Calculated properties

Within HSE06 hybrid DFT, neutral v$_{\mathrm{Zr}}$ in Zr$_{2}$V$_{3}$W (R-3m) (24-atom cell) is found to have a density of states within about 0.4 eV of the Fermi level of 1.004 states/eV per atom.

Li$_{3}$LaAs$_{2}$(10-10) (P-3m1) (14.9 Å film) was studied in HSE06 hybrid DFT, where its electron affinity equals 3.41 eV.